Computed values

Task: estimate the BEEF-vdW result for cubic antiperovskite Sr<sub>3</sub>SiO (No. 221).
Answer: K<sub>0</sub> 46 GPa

Task: estimate the HSE06 result for ZrAgGe<sub>2</sub> (No. 129).
Answer: K<sub>0</sub> 116 GPa

Task: estimate the LDA result for SrCa<sub>2</sub>Sb<sub>2</sub> (No. 164).
Answer: K<sub>0</sub> 35 GPa

Task: estimate the PET-OMAD-S (machine-learned potential) result for In<sub>2</sub>Ga<sub>2</sub>SbAs<sub>3</sub> (No. 99).
Answer: K<sub>0</sub> 53 GPa